Simulation summary

| formula | system | theory | remark | result |
|---|---|---|---|---|
| clean Si(001)-2×1, strained by −3.0% in its plane | reaction GeH4(g) → GeH3* + H* (dissociative adsorption) at the two atoms of one dimer (bare Si and bare Si), 2.22 nm² cell | transition-state theory on RPBE//r²SCAN+rVV10 | r2SCAN+rVV10 missed its lab check on barriers | log10 of the rate of crossing the barrier in s⁻¹ (from the gas at 1 Torr, per free site, 400 °C) -0.5; log10 of the rate of crossing the barrier in s⁻¹ (from the gas at 1 Torr, per free site, 600 °C) 0.3; log10 of the rate of crossing the barrier in s⁻¹ (from the gas at 1 Torr, per free site, 800 °C) 0.9; log10 of the rate of crossing the barrier in s⁻¹ (from the gas at 1 Torr, per free site, 1000 °C) 1.3 |
| hydroxylated α-cristobalite SiO2(101) with 4.9 single silanols per nm² | reaction O-BCl2* + NH3 → O-BCl(NH2)* + HCl (co-reactant's ligand exchange; following O-H* + BCl3 → O-BCl2* + HCl; the grafted B is bonded to one O of the surface), 1.63 nm² cell | transition-state theory on ωB97M-V//r²SCAN+rVV10 with a CCSD(T) cluster correction | r2SCAN+rVV10 missed its lab check on barriers; the products lie above the transition state | log10 of the rate of crossing the barrier in s⁻¹ (from the gas at 1 Torr, per free site, 400 °C) 4.0; log10 of the rate constant of crossing the barrier in s⁻¹ (from the adsorbed state, 100 °C) -0.7; log10 of the rate constant of crossing the barrier in s⁻¹ (from the adsorbed state, 200 °C) 2.3; log10 of the rate constant of crossing the barrier in s⁻¹ (from the adsorbed state, 300 °C) 4.2; log10 of the rate constant of crossing the barrier in s⁻¹ (from the adsorbed state, 400 °C) 5.6 |